Calculated properties

splitting of CH3CO* into co-products CH3* and CO* on the (321) face of molybdenum was studied in optB88-vdW//rev-vdW-DF2 (remark: the same calculation in rev-vdW-DF2 missed its lab check), where its activation barrier from the adsorbed reactant equals 1.24 eV.

the H-transfer step from adsorbed CCH2OH to the Ru(0001) surface, CCH2OH* → CCHOH* + H* was studied in r2SCAN+rVV10//rev-vdW-DF2 (remark: the same calculation in rev-vdW-DF2 missed its lab check), where its activation barrier from the adsorbed reactant equals 0.13 eV.

Within r2SCAN+rVV10//rev-vdW-DF2, the elementary step cyclo[CH(SiH3)CHCHCHCH]* ⟶ cyclo[CH(SiH2)CHCHCHCH]* + H* on the Si-terminated (111) facet of TiSi2 in the C54 structure (remark: the same calculation in rev-vdW-DF2 missed its lab check) is found to have an activation barrier from the adsorbed reactant of 0.10 eV and an energy of the transition state relative to the gas-phase reactant of -0.57 eV.

Within optB88-vdW//rev-vdW-DF2, the H-transfer step from adsorbed CH3OH to the Rh(111) surface, CH3OH* → CH3O* + H* (remark: the same calculation in rev-vdW-DF2 missed its lab check) is found to have an activation barrier from the adsorbed reactant of 0.85 eV and an energy of the transition state relative to the gas-phase reactant of 0.15 eV.

the H-transfer step from adsorbed CHCF2 to the Ir(111) surface, CHCF2* → CCF2* + H* was studied in r2SCAN+rVV10//rev-vdW-DF2 (remark: the same calculation in rev-vdW-DF2 missed its lab check), where its activation barrier from the adsorbed reactant equals 0.32 eV.

Within r2SCAN+rVV10//rev-vdW-DF2, the reaction CH3C(CH3)CH3* → CH3C(CH2)CH3* + H* on N/Ti-terminated TiN(100) (remark: the same calculation in rev-vdW-DF2 missed its lab check; a much lower path may exist) is found to have an activation barrier from the adsorbed reactant of 1.57 eV.